DFT results

formula; space group; case; functional; remark; QTAIM charge of Te in the site adjacent to the fault plane [e]; closest tellurium–germanium contact at the position nearest the plane of the fault [Å]; distance of the Te atom from its nominal position when occupying the site nearest the fault plane [Å]; Bader charge of Te far from the fault [e]; shortest Te–Ge bond length far from the fault [Å]; off-center displacement of Te far from the fault [Å]
germanium; Fd-3m; Te replacing Ge at the coherent twin interface with (111) twin plane, in the q = 0 charge state; r2SCAN (VASP); the charge may not stay on the guest; -0.2; 2.746; 0.03; -0.2; 2.745; 0.00